Within r2SCAN+rVV10, LaCu₃ (No. 51) is found to have an atomic volume of 17 A^3/atom.
Within r²SCAN, Mg₄ZnO₅ (No. 87) is found to have a bulk modulus B_0 of 172 GPa.